Calculated properties

With RPBE ΔSCF on r²SCAN+rVV10 geometries, we obtain for a surface W atom (bonded to 10 W, and to Al of the adsorbate; level with the adsorbate-free surface's top heavy atom; W-W 2.64 to 3.30 Å, W-adsorbate Al 2.70 Å; one of 2 alike) beside the adsorbed product of the step AlMe3 → AlMe2* + Me* on pristine W(110) (coverage 0.88 × 10¹⁴ cm⁻²) (remark: its lab check passed, but had no case like this; the product may have lower forms) a W 4f7/2 BE (vs. EF, one-point calibration to experiment) of 30.93 eV and a XPS chemical shift of W 4f7/2 from the substrate component of -0.46 eV.